First-principles data

SevenNet-l3i5 (machine-learned potential) run on AlN2W (space group #156) finished: formation enthalpy = -0.58 eV per atom
rSCAN run on L12 Fe3Pt (space group Pm-3m) (remark: doubtful: it includes the strain energy of another functional's geometry) finished: formation enthalpy = -0.13 eV per atom
PET-OMAD-S+D3(BJ) (machine-learned potential) run on BaMoO6SrZn (space group #216), 1/1 superlattice finished: elastic Debye temperature θD = 466.6 K
DFT (PBEsol) run on FeNiPt2 (space group #123) finished: net magnetization = 1.20 μB per atom